Relaxed structures from a DFT study of Au on Ga's site at the Ga core of the 90° Shockley partial in GaAs (F-43m)

They can include metastable forms and reference structures, such as a clean host or a free molecule. Learned potentials proposed many of the starting structures, and made any amorphous part.

The defect in the dipole's cell (As288AuGa287), relaxed in r2SCAN:
576
Lattice="19.6274 -19.6999 0.0151 21.968 19.6999 -0.0305 0 0 16.0337" pbc="T T T"
As 20.46 -16.829 0.025
Ga 22.745 -16.001 0.028
As 15.677 -13.551 0.028
As 22.626 -13.543 0.015
Ga 17.992 -12.724 0.026
Ga 24.891 -12.658 0.011
As 10.983 -10.28 0.034
As 17.964 -10.261 0.016
Ga 13.314 -9.445 0.013
Ga 20.28 -9.438 0.01
As 20.315 -6.978 0.004
Ga 15.698 -6.164 0.003
Ga 29.466 -6.23 0.002
Ga 8.671 -6.049 0.026
As 36.203 -3.729 0.025
As 8.659 -3.546 0.027
Ga 3.866 -2.867 0.025
As 38.184 -0.431 0.006
Ga 1.211 0.421 0.02
Ga 13.923 0.458 -0.004
As 35.438 2.802 0.022
Ga 37.742 3.684 0.013
Ga 9.806 3.969 -0.003
As 16.666 6.143 -0.005
As 30.599 6.087 0.023
As 23.581 6.167 -0.009
Ga 32.943 6.923 0.017
Ga 18.973 6.976 -0.011
Ga 25.921 6.979 -0.004
As 19.011 9.43 -0.004
As 25.968 9.449 -0.002
As 12.149 9.465 -0.017
Ga 14.444 10.255 0.017
Ga 21.316 10.262 -0.008
Ga 28.302 10.277 0.012
As 14.405 12.682 0.05
As 21.293 12.72 -0.007
As 28.31 12.761 0.003
Ga 16.679 13.532 0.002
Ga 23.601 13.546 -0.006
As 23.519 16.005 -0.01
Ga 18.84 16.817 -0.001
Ga 31.751 -2.998 0.105
As 3.61 -0.402 0.066
Ga 35.819 0.328 0.075
Ga 30.593 3.596 0.061
As 32.206 -0.679 0.428
Au 8.251 0.581 0.392
Ga 10.401 0.703 1.788
As 28.729 -0.477 1.935
Ga 24.298 0.424 1.926
As 16.993 -16.831 2.032
Ga 19.289 -15.997 2.028
As 19.174 -13.541 2.023
As 26.037 -13.449 2.012
Ga 14.466 -12.771 2.034
Ga 21.472 -12.717 2.017
As 14.465 -10.284 2.025
As 21.433 -10.26 2.011
As 28.301 -10.197 1.996
Ga 30.621 -9.465 1.999
Ga 9.816 -9.418 2.035
Ga 16.795 -9.449 2.022
Ga 23.727 -9.418 2.009
As 16.835 -6.977 2.022
As 23.753 -6.97 2.001
As 30.613 -7.049 1.993
As 9.834 -6.921 2.032
Ga 19.169 -6.157 2.009
Ga 26.058 -6.159 1.992
Ga 12.188 -6.131 1.994
As 5.078 -3.674 2.034
As 12.274 -3.66 1.967
As 19.289 -3.696 2.009
As 26.144 -3.711 1.987
Ga 14.665 -2.867 1.993
Ga 21.627 -2.857 1.992
Ga 28.452 -2.928 1.981
Ga 35.103 -2.833 2.037
As 15.011 -0.419 1.996
As 21.929 -0.408 1.977
Ga 17.363 0.411 1.986
Ga 39.333 0.414 1.985
As 4.275 2.877 2.014
As 17.663 2.857 1.989
As 24.62 2.87 1.976
As 10.865 3.082 1.984
Ga 34.181 3.521 2.039
Ga 19.987 3.698 1.983
Ga 27.007 3.655 1.982
Ga 6.5 3.822 1.963
Ga 13.183 3.772 1.992
As 34.105 6.038 2.014
As 27.083 6.129 1.993
As 13.246 6.207 1.992
As 20.107 6.153 1.992
Ga 29.438 6.921 2.033
Ga 15.552 6.984 1.999
Ga 22.426 6.986 1.991
Ga 8.683 7.088 1.976
As 15.574 9.422 2.01
As 22.472 9.444 1.996
As 29.463 9.414 2.016
Ga 17.866 10.255 1.999
Ga 24.792 10.268 1.998
As 17.834 12.702 1.999
As 24.78 12.73 1.999
Ga 20.124 13.531 1.996
Ga 27.102 13.562 2.003
As 20.027 15.98 1.988
Ga 22.31 16.813 1.986
As 22.043 19.274 1.971
Ga 32.892 -6.216 2.083
As 32.862 -3.796 2.13
Ga 7.42 -2.837 2.094
As 34.647 -0.449 2.052
Ga 4.79 0.442 2.071
As 31.721 2.728 2.091
Ga 31.039 0.329 2.266
As 7.199 -0.41 2.382
As 11.526 -0.358 3.742
Ga 27.625 0.391 3.9
Ga 35.964 0.375 3.889
As 20.452 -16.829 4.032
Ga 22.736 -15.994 4.028
As 15.691 -13.547 4.032
As 22.62 -13.541 4.022
Ga 18.002 -12.721 4.025
Ga 24.893 -12.68 4.024
As 10.98 -10.287 4.035
As 17.972 -10.262 4.021
As 24.857 -10.242 4.015
Ga 13.305 -9.43 4.029
Ga 20.285 -9.438 4.014
Ga 27.148 -9.432 4.003
As 20.32 -6.98 4.009
As 27.154 -7.009 3.999
As 13.333 -6.943 4.023
Ga 29.469 -6.301 3.991
Ga 15.678 -6.131 4.025
Ga 22.63 -6.143 4.004
As 29.471 -3.896 3.969
As 15.771 -3.659 4.038
As 22.741 -3.691 3.996
As 36.252 -3.739 4.008
Ga 3.815 -2.882 4.019
Ga 18.143 -2.859 4.01
Ga 25.059 -2.869 3.988
Ga 11.111 -2.794 3.963
As 3.514 -0.42 3.996
As 18.415 -0.408 4.028
As 25.312 -0.419 3.97
As 38.3 -0.432 4.017
Ga 1.176 0.42 3.998
Ga 13.881 0.435 3.982
Ga 20.79 0.425 3.988
As 28.143 2.815 4.006
As 35.465 2.821 4.033
As 14.249 2.877 3.977
As 21.115 2.871 3.985
As 7.541 3.009 4.009
Ga 16.56 3.692 3.994
Ga 23.464 3.699 3.978
Ga 37.763 3.693 4.004
Ga 9.781 3.904 4.017
As 16.663 6.144 4.001
As 23.579 6.159 3.99
As 9.817 6.311 3.981
Ga 32.942 6.915 4.013
Ga 12.129 7.035 3.998
Ga 18.969 6.972 3.996
Ga 25.918 6.973 3.991
As 19.007 9.422 3.998
As 25.963 9.443 3.999
As 12.134 9.459 3.997
Ga 14.44 10.231 4.017
Ga 21.31 10.254 4
Ga 28.297 10.273 4.011
As 14.426 12.658 4.039
As 21.282 12.708 4
As 28.304 12.757 4.008
Ga 16.697 13.521 4.008
Ga 23.586 13.53 3.999
As 23.485 15.985 3.995
Ga 18.887 16.814 4.002
Ga 8.674 -6.072 4.056
As 8.69 -3.574 4.08
Ga 31.7 -3.026 4.148
Ga 30.59 3.564 4.089
As 30.598 6.064 4.058
Ga 8.03 0.636 4.469
As 31.218 -0.627 4.631
Ga 10.242 0.64 5.529
As 28.9 -0.599 5.73
As 34.903 -0.454 5.923
As 10.92 2.969 5.944
As 16.984 -16.833 6.046
Ga 19.28 -15.998 6.039
As 19.168 -13.542 6.032
As 26.03 -13.478 6.038
Ga 14.51 -12.725 6.036
Ga 21.466 -12.716 6.025
As 14.487 -10.254 6.029
As 21.432 -10.261 6.02
As 28.299 -10.207 6.009
Ga 30.613 -9.454 6.016
Ga 9.818 -9.438 6.043
Ga 16.812 -9.436 6.023
Ga 23.725 -9.417 6.015
As 16.849 -6.973 6.015
As 23.754 -6.972 6.009
As 30.614 -7.029 6.016
Ga 19.178 -6.153 6.011
Ga 26.06 -6.171 6.004
Ga 12.163 -6.079 6.027
As 4.997 -3.725 6.029
As 19.296 -3.695 6.002
As 26.138 -3.73 5.994
As 12.207 -3.579 6.03
Ga 28.447 -2.992 5.952
Ga 21.628 -2.856 5.997
Ga 35.116 -2.916 6.005
Ga 7.292 -2.847 6.045
Ga 14.607 -2.792 6.049
As 21.908 -0.407 5.99
Ga 17.238 0.423 6.034
Ga 24.242 0.441 5.976
Ga 39.378 0.421 6.006
As 4.217 2.879 6.037
As 17.665 2.861 5.998
As 24.594 2.881 5.991
Ga 19.99 3.692 5.991
Ga 26.97 3.686 5.98
Ga 34.266 3.669 6.033
Ga 6.464 3.782 6.023
Ga 13.207 3.753 5.99
As 20.105 6.149 5.999
As 27.067 6.148 6.002
As 34.158 6.135 6.021
As 13.251 6.19 5.989
Ga 29.422 6.941 6.032
Ga 15.551 6.984 6.007
Ga 22.424 6.973 5.996
Ga 8.678 7.07 5.991
As 15.574 9.421 6.018
As 22.462 9.429 6.004
As 29.454 9.422 6.02
Ga 17.871 10.241 6.004
Ga 24.781 10.242 6.004
As 17.845 12.683 6.002
As 24.75 12.701 6.006
Ga 20.13 13.526 6.01
Ga 27.065 13.518 6.005
As 20.036 15.976 6.01
Ga 22.316 16.814 6.008
As 22.079 19.279 6.005
As 9.83 -6.948 6.051
Ga 32.914 -6.256 6.06
As 32.89 -3.829 6.105
As 14.815 -0.33 6.129
Ga 4.442 0.417 6.074
As 31.93 2.799 6.11
As 6.698 -0.443 6.181
Ga 32.635 0.412 6.333
As 10.14 -0.407 7.757
Ga 27.867 0.41 7.837
As 25.459 -0.408 7.907
Ga 35.958 0.366 7.932
Ga 9.844 3.833 7.937
Ga 22.705 -15.983 8.043
As 15.684 -13.551 8.043
As 22.616 -13.528 8.036
Ga 17.999 -12.724 8.038
Ga 24.889 -12.656 8.024
As 17.97 -10.263 8.028
As 24.872 -10.215 8.02
Ga 13.308 -9.433 8.03
Ga 20.283 -9.437 8.022
Ga 27.173 -9.4 8.013
As 20.322 -6.977 8.014
As 27.201 -6.96 8.011
As 13.345 -6.948 8.011
Ga 8.594 -6.159 8.045
Ga 29.513 -6.18 8.014
Ga 15.692 -6.148 8.016
Ga 22.633 -6.136 8.008
As 36.245 -3.781 8.006
As 8.507 -3.696 8.045
As 15.806 -3.685 8.003
As 22.754 -3.68 7.997
As 29.573 -3.729 7.997
Ga 3.81 -2.896 8.049
Ga 18.164 -2.867 8.006
Ga 10.809 -2.801 7.952
Ga 25.074 -2.847 7.985
As 18.448 -0.417 7.992
As 38.28 -0.435 8.012
Ga 20.791 0.428 7.984
As 28.178 2.849 7.958
As 35.458 2.809 8.037
As 7.618 2.903 8.001
As 21.111 2.873 8.001
As 14.342 3.001 8.006
Ga 23.456 3.704 7.996
Ga 37.767 3.689 8.028
Ga 16.627 3.761 8.004
As 30.601 6.084 8.03
As 16.698 6.193 8.011
As 23.568 6.158 8.006
As 9.826 6.253 7.974
Ga 32.942 6.929 8.022
Ga 12.13 7.015 7.987
Ga 18.996 7 8.007
Ga 25.907 6.96 8.011
As 12.133 9.437 7.994
As 19.017 9.444 8.014
As 25.942 9.422 8.015
Ga 14.435 10.228 8.024
Ga 28.272 10.233 8.025
Ga 21.319 10.259 8.012
As 21.283 12.709 8.018
As 28.245 12.7 8.017
Ga 16.7 13.483 8.005
Ga 23.585 13.524 8.016
As 23.48 15.978 8.02
Ga 18.873 16.8 8.014
As 20.431 -16.828 8.055
As 10.982 -10.28 8.05
As 3.431 -0.443 8.104
Ga 1.121 0.416 8.087
Ga 7.867 0.434 8.09
Ga 30.601 3.593 8.059
As 14.413 12.659 8.056
Ga 31.895 -3.006 8.169
Ga 13.839 0.623 8.258
As 32.463 -0.619 8.641
Ga 11.599 0.686 9.325
As 34.712 -0.609 9.799
As 12.223 -3.559 9.912
As 28.753 -0.461 9.907
Ga 24.308 0.43 9.926
As 10.973 2.993 9.906
As 19.167 -13.539 10.045
As 26.033 -13.486 10.014
Ga 14.469 -12.772 10.044
Ga 21.464 -12.71 10.038
As 14.468 -10.287 10.032
As 21.433 -10.254 10.027
As 28.299 -10.235 10.01
Ga 16.799 -9.455 10.03
Ga 30.611 -9.485 10.008
Ga 23.726 -9.406 10.018
As 30.606 -7.066 10.008
As 16.843 -6.986 10.02
As 23.76 -6.958 10.011
As 9.833 -6.928 10.041
Ga 19.174 -6.161 10.016
Ga 12.171 -6.064 9.986
Ga 26.066 -6.143 10.005
As 19.301 -3.7 10.006
As 26.157 -3.694 9.992
Ga 35.116 -3.024 10.026
Ga 21.634 -2.853 9.997
Ga 28.47 -2.916 9.993
Ga 14.664 -2.832 9.994
As 21.946 -0.405 9.968
Ga 17.439 0.42 10.041
As 4.23 2.877 10.029
As 17.689 2.872 10.012
As 24.62 2.875 9.989
Ga 34.156 3.545 10.031
Ga 20.003 3.705 10.012
Ga 27.008 3.654 9.996
Ga 6.47 3.776 9.96
Ga 13.221 3.864 9.977
As 27.082 6.126 10.008
As 34.1 6.051 10.022
As 20.114 6.159 10.013
As 13.269 6.27 10.01
Ga 29.436 6.924 10.042
Ga 8.687 7.039 9.975
Ga 15.578 7.01 10.016
Ga 22.43 6.983 10.014
As 15.584 9.438 10.028
As 22.467 9.438 10.019
As 29.461 9.413 10.028
Ga 17.875 10.261 10.023
Ga 24.785 10.253 10.02
As 17.835 12.704 10.029
As 24.759 12.712 10.024
Ga 20.125 13.529 10.024
Ga 27.076 13.529 10.028
As 20.019 15.979 10.027
Ga 22.301 16.812 10.028
As 16.99 -16.83 10.061
Ga 19.285 -15.992 10.061
Ga 9.819 -9.423 10.053
Ga 32.898 -6.296 10.103
As 5.018 -3.709 10.063
Ga 7.339 -2.891 10.091
As 6.916 -0.432 10.128
As 15.127 -0.408 10.053
Ga 4.554 0.424 10.079
Ga 39.296 0.416 10.051
As 31.701 2.757 10.115
As 22.001 19.272 10.062
As 32.864 -3.876 10.196
Ga 31.033 0.365 10.343
As 11.514 -0.316 11.718
Ga 27.649 0.381 11.912
Ga 9.872 3.805 11.919
As 15.673 -13.558 12.049
As 22.614 -13.538 12.042
Ga 17.991 -12.73 12.046
Ga 24.886 -12.677 12.019
As 17.966 -10.269 12.036
As 24.852 -10.24 12.017
Ga 13.306 -9.429 12.026
Ga 20.28 -9.442 12.031
Ga 27.147 -9.44 12.009
As 20.318 -6.983 12.021
As 27.149 -7.016 12.008
As 13.339 -6.94 11.996
Ga 29.463 -6.312 12.009
Ga 15.692 -6.153 12.023
Ga 22.627 -6.142 12.014
As 29.454 -3.904 11.984
As 15.803 -3.689 12.005
As 22.741 -3.688 12.002
Ga 18.173 -2.871 12.011
Ga 25.058 -2.862 11.993
Ga 11.137 -2.776 11.973
As 18.532 -0.425 12.034
As 25.325 -0.413 11.972
As 38.09 -0.435 11.987
Ga 13.952 0.426 12.014
Ga 20.87 0.425 12.007
Ga 35.687 0.39 11.994
As 28.14 2.815 12.023
As 35.415 2.841 12.03
As 14.251 2.89 11.976
As 21.134 2.875 12.011
As 7.574 3.043 12.012
Ga 16.566 3.696 12.008
Ga 23.477 3.702 12.003
Ga 37.75 3.68 12.022
As 16.672 6.15 12.019
As 9.828 6.237 11.971
As 23.587 6.162 12.012
Ga 32.939 6.918 12.033
Ga 12.123 7.035 12.009
Ga 18.977 6.977 12.017
Ga 25.926 6.974 12.013
As 19.009 9.429 12.025
As 25.969 9.445 12.019
As 12.123 9.455 12.016
Ga 14.439 10.207 12.041
Ga 21.313 10.258 12.024
Ga 28.302 10.274 12.028
As 21.283 12.713 12.029
As 28.31 12.76 12.025
Ga 16.685 13.506 12.04
Ga 23.588 13.533 12.029
As 23.488 15.989 12.031
Ga 18.849 16.815 12.024
As 20.454 -16.829 12.063
Ga 22.735 -15.989 12.06
As 10.981 -10.284 12.053
Ga 8.677 -6.063 12.051
As 36.222 -3.747 12.073
As 8.702 -3.554 12.053
Ga 3.821 -2.881 12.071
As 3.522 -0.417 12.115
Ga 1.167 0.418 12.082
Ga 7.559 0.651 12.147
Ga 30.567 3.601 12.114
As 30.589 6.088 12.072
As 14.421 12.628 12.075
Ga 31.679 -3.038 12.185
As 31.145 -0.638 12.608
As 28.865 -0.629 13.767
Ga 10.933 0.72 13.817
As 26.033 -13.436 14.03
Ga 21.461 -12.723 14.05
As 14.483 -10.255 14.035
As 21.423 -10.266 14.038
As 28.301 -10.217 14.009
Ga 30.61 -9.457 14.035
Ga 16.81 -9.442 14.04
Ga 23.717 -9.427 14.026
As 16.85 -6.98 14.028
As 23.74 -6.981 14.021
As 30.597 -7.041 14.037
Ga 19.18 -6.16 14.027
Ga 26.045 -6.184 14.016
Ga 12.193 -6.124 14.016
As 19.305 -3.702 14.018
As 26.104 -3.742 14.004
As 12.282 -3.643 13.989
Ga 28.41 -3.025 13.973
Ga 14.677 -2.865 14.022
Ga 21.64 -2.859 14.014
Ga 7.391 -2.795 14.033
As 15.017 -0.414 14.034
As 21.948 -0.412 14.021
As 34.724 -0.45 14.038
Ga 17.382 0.416 14.018
Ga 24.28 0.435 14.003
Ga 39.24 0.409 14.018
As 4.274 2.886 14.04
As 17.668 2.862 14.015
As 24.606 2.879 14.014
As 10.896 3.098 13.999
Ga 19.997 3.698 14.014
Ga 26.977 3.684 14.007
Ga 13.23 3.786 13.982
As 27.074 6.149 14.023
As 34.151 6.132 14.038
As 13.256 6.216 14.008
As 20.112 6.154 14.019
Ga 15.563 6.989 14.025
Ga 22.433 6.981 14.017
Ga 8.693 7.06 13.979
As 15.577 9.423 14.048
As 22.476 9.44 14.024
As 29.46 9.434 14.04
Ga 17.869 10.253 14.028
Ga 24.797 10.261 14.025
As 17.834 12.699 14.04
As 24.782 12.725 14.026
Ga 20.12 13.541 14.029
Ga 27.104 13.554 14.03
As 20.019 15.995 14.031
Ga 22.305 16.825 14.031
As 21.999 19.283 14.033
As 16.966 -16.832 14.062
Ga 19.275 -16.005 14.061
As 19.159 -13.548 14.054
Ga 14.502 -12.726 14.054
Ga 9.821 -9.424 14.061
As 9.843 -6.925 14.056
Ga 32.895 -6.269 14.082
As 32.841 -3.854 14.136
As 5.075 -3.683 14.054
Ga 35.046 -2.899 14.062
Ga 4.707 0.44 14.09
As 31.887 2.836 14.117
Ga 34.23 3.663 14.07
Ga 6.495 3.844 14.064
Ga 29.424 6.952 14.06
As 7.145 -0.347 14.259
Ga 32.395 0.429 14.37
As 11.493 -0.371 15.89
As 25.467 -0.417 15.948
Ga 27.876 0.398 15.885
As 24.858 -10.224 16.033
Ga 27.158 -9.427 16.019
As 13.353 -6.969 16.026
As 27.164 -6.997 16.022
Ga 22.629 -6.144 16.03
As 29.483 -3.809 16.011
As 15.819 -3.701 16.028
As 22.747 -3.686 16.023
Ga 18.177 -2.878 16.025
Ga 25.069 -2.856 16.013
Ga 11.086 -2.842 15.991
As 18.478 -0.428 16.023
Ga 20.817 0.424 16.012
As 28.178 2.842 15.986
As 14.233 2.898 16.012
As 21.119 2.872 16.018
As 7.642 3.018 16.012
Ga 16.561 3.692 16.021
Ga 23.465 3.709 16.016
As 9.849 6.359 15.996
Ga 12.16 7.051 16.017
